Crystal  Symmetry  Case  Method  Remark  Result
ZrN  Fm-3m  interstitial Ar, most stable site, Ar takes a site of N and pushes that atom out, Ar next to 4 N and 6 Zr, host N displaced off the lattice sites, Ar taken from Ar gas  PBEsol on rescaled r2SCAN geometries  not checked against measurements; the small cell strains the interstitial, raising its energy  E<sub>sol</sub> (no ZPE) 12.42 eV; solution energy including r2SCAN zero-point energy 12.48 eV
a-SiOₓ (x = 1.75, Si<sub>40</sub>O<sub>70</sub> model)  -  one triplet O2 molecule, at one cell's lowest site, centred 3.26 Å from the nearest atom of the undisturbed glass, closest contact O to O 3.21 Å  PBE0-D3(BJ) on r2SCAN+rVV10 geometries  not checked against measurements; the glass is a bond-switching model; the search can miss sites where the gas takes an electron or reacts  solution energy (relative to the free gas, negative if bound) -0.24 eV
RuTi  Pm-3m  Zn on Ti's site, rich limits set by the pure elements or spontaneous vacancies, ignoring other compounds  r2SCAN meta-GGA  not checked against measurements; may not be converged with the cell's size  dissolution energy of Zn from bulk Zn (Ru-rich) -0.72 eV; dissolution energy of Zn from bulk Zn (Ti-rich) 0.97 eV
Al1 Mo3  Pm-3n  tin-for-molybdenum substitution, rich limits set by the pure elements or spontaneous vacancies, ignoring other compounds  r2SCAN meta-GGA  not checked against measurements  dissolution energy of Sn from bulk Sn (Mo-rich) 2.18 eV; dissolution energy of Sn from bulk Sn (Al-rich) 1.84 eV
Al1 C1 Ti2  P6<sub>3</sub>/mmc  zinc at an interstitial site  PBEsol on r2SCAN geometries  not checked against measurements  dissolution energy of Zn, referenced to bulk Zn 0.47 eV
N5 Ta4  I4/m  vanadium at an interstitial site  optB86b-vdW on r2SCAN geometries  not checked against measurements  dissolution energy of V, referenced to bulk V 0.09 eV
rhodium monosilicide (RhSi)  Pnma  palladium-for-rhodium substitution  r2SCAN meta-GGA  not checked against measurements  Pd impurity formation energy, referenced to bulk Pd and bulk Rh 0.53 eV
TiB2  P6/mmm  Ga on B's site, rich limits set by the pure elements or spontaneous vacancies, ignoring other compounds  PBEsol on r2SCAN geometries  not checked against measurements; may not be converged with the cell's size  dissolution energy of Ga from bulk Ga (Ti-rich) 2.42 eV; dissolution energy of Ga from bulk Ga (B-rich) 4.11 eV
aluminum interstitial in amorphous Ge<sub>2</sub>As<sub>3</sub>Se<sub>5</sub>  -  charge +3, Fermi level at mid-gap, mean over cells' lowest sites  r2SCAN+rVV10 on r2SCAN geometries  not checked against measurements; a learned potential made the glass; the guest binds to a flaw of the glass in some cells  E<sub>sol</sub> (ref. bulk Al) 0.50 eV; E<sub>sol</sub> vs. isolated Al atom -3.23 eV
Ti3SiC2  P63/mmc  Ag on C's site  RPBE on r2SCAN geometries  not checked against measurements  solution energy of Ag relative to bulk Ag and diamond 6.22 eV
niobium disilicide (NbSi<sub>2</sub>)  P6<sub>2</sub>22  cobalt at an interstitial site  PBEsol on r2SCAN geometries  not checked against measurements  dissolution energy of Co, referenced to bulk Co 0.96 eV
titanium monosilicide (TiSi)  Pnma  potassium-for-silicon substitution  optB86b-vdW on r2SCAN geometries  not checked against measurements  K impurity formation energy, referenced to bulk K and bulk Si 6.50 eV
platinum dialuminide (PtAl<sub>2</sub>)  Fm-3m  calcium-for-aluminum substitution, rich limits set by the pure elements or spontaneous vacancies, ignoring other compounds  r2SCAN meta-GGA  not checked against measurements  dissolution energy of Ca from bulk Ca (Pt-rich) -0.28 eV; dissolution energy of Ca from bulk Ca (Al-rich) 1.17 eV
osmium (Os)  P6<sub>3</sub>/mmc  substitutional rhenium  optB86b-vdW on r2SCAN geometries  not checked against measurements  dissolution energy of Re, referenced to bulk Re -0.35 eV
titanium monoaluminide (TiAl)  P4/mmm  chlorine trapped by the titanium vacancy, Cl next to 4 Ti and 4 Al, one Al atom moved from its own site to a site of Ti, including the vacancy's formation, Cl taken from HCl with release of H2, removed Ti referred to the pure element  RPBE on rescaled r2SCAN geometries  not checked against measurements; run without spin, though r2SCAN would give the crystal moments  E<sub>sol</sub> (no ZPE) 2.59 eV; solution energy including r2SCAN zero-point energy 2.58 eV
amorphous ZrO2  -  one triplet O2 molecule, at one cell's lowest site, centred 2.09 Å from the nearest atom of the undisturbed glass, closest contact O to O 2.39 Å  rev-vdW-DF2 on r2SCAN+rVV10 geometries  not checked against measurements; a learned potential made the glass; bonds of the glass change; the search can miss sites where the gas takes an electron or reacts  solution energy (relative to the free gas, negative if bound) 0.88 eV
hafnium(IV) carbide (HfC)  Fm-3m  tungsten-for-hafnium substitution, rich limits set by the pure elements or spontaneous vacancies, ignoring other compounds  optB86b-vdW on r2SCAN geometries  not checked against measurements  dissolution energy of W from bulk W (Hf-rich) 1.17 eV; dissolution energy of W from bulk W (C-rich) -0.25 eV
amorphous-phase GeO<sub>2</sub>  -  one triplet O2 molecule, at one cell's lowest site, centred 3.22 Å from the nearest atom of the undisturbed glass, closest contact O to O 3.14 Å  rev-vdW-DF2 on r2SCAN+rVV10 geometries  not checked against measurements; a learned potential made the glass; the search can miss sites where the gas takes an electron or reacts  solution energy (relative to the free gas, negative if bound) -0.24 eV
tungsten monocarbide (WC)  P-6m2  germanium-for-carbon substitution, rich limits set by the pure elements or spontaneous vacancies, ignoring other compounds  optB86b-vdW on r2SCAN geometries  not checked against measurements  dissolution energy of Ge from bulk Ge (W-rich) 4.17 eV; dissolution energy of Ge from bulk Ge (C-rich) 4.66 eV
columbium carbide (NbC)  Fm-3m  bismuth-for-niobium substitution  r2SCAN meta-GGA  not checked against measurements  Bi impurity formation energy, referenced to bulk Bi and bulk Nb 7.60 eV
niobium subnitride (Nb<sub>2</sub>N)  P-31m  chlorine trapped by the nitrogen vacancy, the lowest of the inequivalent N sites, Cl next to 6 Nb, including the vacancy's formation, Cl taken from Cl2 gas, removed N referred to the pure element  r2SCAN meta-GGA  not checked against measurements  E<sub>sol</sub> (no ZPE) 5.07 eV; zero-point-corrected energy of solution ΔE<sub>sol</sub> 5.12 eV
tantalum disilicide (TaSi<sub>2</sub>)  P6<sub>2</sub>22  calcium-for-silicon substitution, rich limits set by the pure elements or spontaneous vacancies, ignoring other compounds  optB86b-vdW on r2SCAN geometries  not checked against measurements  dissolution energy of Ca from bulk Ca (Ta-rich) 2.45 eV; dissolution energy of Ca from bulk Ca (Si-rich) 3.13 eV
hafnium(III) nitride (HfN)  Fm-3m  carbon at an interstitial site, most stable site, C taken from CH4 with release of H2  r2SCAN+rVV10 on rescaled r2SCAN geometries  not checked against measurements  E<sub>sol</sub> (no ZPE) 5.32 eV; solution energy including r2SCAN zero-point energy 4.78 eV
Al1 C1 Ta2  P6<sub>3</sub>/mmc  bismuth-for-carbon substitution  PBEsol on r2SCAN geometries  not checked against measurements  solution energy of Bi relative to bulk Bi and diamond 10.76 eV
an extra Pd atom in hydrogenated amorphous silicon carbonitride (SiCN:H) with 39% H  -  charge +2, Fermi level at mid-gap, mean over cells' lowest sites  r2SCAN meta-GGA  not checked against measurements; the glass is a bond-switching model; the glass settled further in some cells  E<sub>sol</sub> (ref. bulk Pd) 4.15 eV; E<sub>sol</sub> vs. isolated Pd atom 0.05 eV
aluminium (Al)  Fm-3m  substitutional lanthanum  optB86b-vdW on r2SCAN geometries  not checked against measurements  dissolution energy of La, referenced to bulk La 0.58 eV